{"formula": "Bi₂Sr₅O₂", "sg": "Ima2", "xc": "r2SCAN", "formation energy [eV/atom]": -1.93}
{"formula": "Hf₃₆C₃₀F", "sg": "C2/m", "case": "spin polarization neglected", "xc": "r2SCAN", "formation energy [eV/atom]": -1.09}
{"formula": "Cd4ZnO5", "sg": "I4/m", "xc": "HSE06", "formation energy [eV/atom]": -1.08}
{"formula": "W₁₆PbBa₇O₄₈", "sg": "C2/m", "xc": "PBEsol", "formation energy [eV/atom]": -2.36}
{"formula": "AlCuTe₂", "sg": "I4̄2d", "xc": "PBEsol", "formation energy [eV/atom]": -0.29}
{"formula": "RbZn4P3", "sg": "P4/mmm", "xc": "r2SCAN", "formation energy [eV/atom]": -0.41}
{"formula": "In₃Zr₂Sc₃", "sg": "P6₃/mcm", "xc": "r2SCAN", "formation energy [eV/atom]": -0.39}
{"formula": "AgS₂", "sg": "Pa3̄", "xc": "r2SCAN", "formation energy [eV/atom]": -0.08}
{"formula": "Sc₆O", "sg": "R3̄", "xc": "r²SCAN+rVV10", "formation energy [eV/atom]": -0.92}
{"formula": "B2 PtZr", "xc": "r2SCAN", "formation energy [eV/atom]": -0.97, "measured": "PtZr (Cmcm): formation enthalpy -190 kJ/mol"}
{"formula": "Sn₂O₃", "sg": "P2₁/c", "xc": "r2SCAN", "formation energy [eV/atom]": -1.67}
{"formula": "Pd₁₂LaB₆", "sg": "Cmc2₁", "xc": "r2SCAN", "formation energy [eV/atom]": -0.34}
{"formula": "ZnCu₂SiSe₃S", "sg": "Cm", "xc": "r²SCAN+rVV10", "formation energy [eV/atom]": -0.52}
{"formula": "Mg₇BiAg₁₆O₃₂", "sg": "I4̄", "xc": "PBEsol", "formation energy [eV/atom]": -0.78}
{"formula": "Al4C2SeS", "sg": "Pc", "xc": "r2SCAN", "formation energy [eV/atom]": -0.65}
{"formula": "Hg₂GeSiAs₄", "sg": "I4̄", "xc": "r²SCAN+rVV10", "formation energy [eV/atom]": -0.01}
{"formula": "La₂Se₃O₉", "sg": "Pnma", "xc": "r2SCAN", "formation energy [eV/atom]": -2.04, "measured": "formation enthalpy -2852.2 kJ/mol (298.15 K, solution calorimetry)"}
{"formula": "CdCu₁₅La₁₆Sb₃₂", "sg": "I4̄2m", "case": "spin polarization neglected", "xc": "r²SCAN+rVV10", "formation energy [eV/atom]": -0.84}
{"formula": "Ru₂BaB₂", "sg": "I4/mmm", "xc": "r2SCAN", "formation energy [eV/atom]": -0.36}
{"formula": "Bi2Si3O9", "sg": "P63/m", "xc": "r2SCAN", "formation energy [eV/atom]": -2.45}
{"formula": "ZnMgS₂", "sg": "I4̄2d", "xc": "r2SCAN", "formation energy [eV/atom]": -1.30}
{"formula": "ReCd₁₅Hg₈Se₁₆S₈", "sg": "P1", "xc": "r2SCAN", "formation energy [eV/atom]": -0.50}
{"formula": "GaInO₃", "sg": "Ibca", "xc": "r2SCAN", "formation energy [eV/atom]": -1.91}
{"formula": "In₂₄AuAs₇Se₄₈", "sg": "P1", "xc": "r²SCAN+rVV10", "formation energy [eV/atom]": -0.49}
{"formula": "SnAuCu", "sg": "P6₃/mmc", "xc": "r2SCAN", "formation energy [eV/atom]": 0.18}
{"formula": "Lu24Cu7MnO48", "sg": "P-1", "xc": "r²SCAN+U", "formation energy [eV/atom]": -3.15}
{"formula": "AuLuO₂", "sg": "R3̄m", "xc": "HSE06", "formation energy [eV/atom]": -2.28}
{"formula": "Ba₆Ga₂O₁₀", "sg": "I4/m", "xc": "r2SCAN", "formation energy [eV/atom]": -2.54}
{"formula": "LiAlTiO4", "sg": "Imma", "xc": "r2SCAN", "formation energy [eV/atom]": -3.09}
{"formula": "Sn₄FeMg", "sg": "I4/mcm", "xc": "r2SCAN", "formation energy [eV/atom]": 0.07}
{"formula": "Ni₁₂VGe₃", "sg": "P4/mmm", "xc": "r2SCAN", "formation energy [eV/atom]": -0.24}
{"formula": "ZrBi₈Y₇Ca₈Se₃₂", "sg": "C2/m", "xc": "HSEsol", "formation energy [eV/atom]": -1.50}